Computed values

At the r²SCAN level, Ag5ZnGa (P4/mmm) shows a minimum Ag–Zn interatomic distance of 2.61 Å, a NN Ag–Ag separation of 2.85 Å and a minimum Ag–Ga interatomic distance of 2.85 Å.
At the r2SCAN+rVV10 level, SnBiAs2 (R3m) shows a minimum Sn–As interatomic distance of 2.72 Å and a minimum Bi–As interatomic distance of 2.81 Å.
At the r²SCAN level, BaSn2F10 (C2/c) shows a minimum Sn–F interatomic distance of 1.93 Å and a minimum Ba–F interatomic distance of 2.70 Å.
According to r²SCAN, Nb2Sn (I4/mmm) has a NN Nb–Nb separation of 2.87 Å and a minimum Nb–Sn interatomic distance of 2.97 Å.
According to r2SCAN+U, CuCdCr4O8 (I-4m2) has a minimum Cr–O interatomic distance of 1.96 Å, a minimum Cu–O interatomic distance of 2.01 Å and a minimum Cd–O interatomic distance of 2.11 Å.
At the r²SCAN level, Ni3Ir (P6_3/mmc) shows a NN Ni–Ni separation of 2.52 Å and a minimum Ni–Ir interatomic distance of 2.55 Å.
At the r2SCAN+rVV10 level, NaGeCl3 (P21/c) shows a minimum Ge–Cl interatomic distance of 2.35 Å and a minimum Na–Cl interatomic distance of 2.74 Å.
At the r²SCAN level, Nb2V4Sn3C3 (C2/c) shows a minimum V–C interatomic distance of 2.06 Å, a minimum Nb–C interatomic distance of 2.15 Å and a minimum V–Sn interatomic distance of 2.90 Å.
According to r²SCAN, SrCaAg2Zn2 (P-3m1) has a minimum Ag–Zn interatomic distance of 2.64 Å, a minimum Ca–Zn interatomic distance of 3.18 Å and a minimum Sr–Ag interatomic distance of 3.46 Å.
According to r2SCAN+rVV10, Ba2AuN (R-3m) has a minimum Ba–N interatomic distance of 2.76 Å and a minimum Ba–Au interatomic distance of 3.36 Å.
According to r2SCAN+rVV10, ordered Ga0.75Al0.25Se (P6_3mc) has a NN Ga–Ga separation of 2.43 Å, a minimum Al–Se interatomic distance of 2.44 Å and a minimum Ga–Se interatomic distance of 2.46 Å.
At the r²SCAN level, Zr3Cu4Sn4 (Immm) shows a minimum Cu–Sn interatomic distance of 2.53 Å, a minimum Zr–Sn interatomic distance of 2.92 Å and a minimum Zr–Cu interatomic distance of 3.07 Å.